* Nb1 Ru3 Si2 (P4/mmm): PET-OMat-S (machine-learned potential) B0 235 GPa
* MgNi (P4/mmm): GGA-PBEsol (remark: without LO-TO splitting) maximum zone-center phonon frequency (no LO-TO splitting) 292 cm⁻¹
* Cr1 Ta5 (P4/mmm): GGA-PBEsol B0 213 GPa
* As1 Nb1 Zr1 (I4/mmm): PET-OMat-S (machine-learned potential) lowest zone-center optical phonon frequency (negative if imaginary) 106.0 cm⁻¹
* Cu2 Ir2 Pd1 (C2/m): HSEsol DOS within ~0.4 eV of EF 0.528 states/eV per atom, maximum zone-centre vibrational frequency of the computational cell 261.5 cm⁻¹
* ordered Hg0.2Zn0.8S0.2Se0.8 (R3m), ε_biax = +0.5% in the (10-10) plane: r²SCAN cell volume per atom 23 A^3/atom
* Cd1 Po1 (F-43m): PBEsol+SOC heat of formation -0.1 eV per atom
* Al4 Hf1 Ti2 (I4/mmm): GGA-PBEsol heat of formation -0.4 eV per atom
* Li1 Lu1 Ni1 Sn1 (F-43m), under biaxial strain of +2% in the (001) plane, other dimensions fixed: GGA-PBEsol lowest zone-center optical phonon frequency (negative if imaginary) 135.8 cm⁻¹
* Mo3 S4 Te4 Ti1 (P3m1): HSE06+D3(BJ) heat of formation -0.7 eV per atom
* SnGeSi6 (Pm), +0.75% shear strain between [100] and [001]: CHGNet 0.3.0 (machine-learned potential) (remark: without LO-TO splitting) maximum zone-center phonon frequency (no LO-TO splitting) 384 cm⁻¹
* S4 Se2 Sn2 Zr1 (Cm), ε_biax = +1.5% in the (010) plane: GLLB-SC calculated lowest direct bandgap 1.690 eV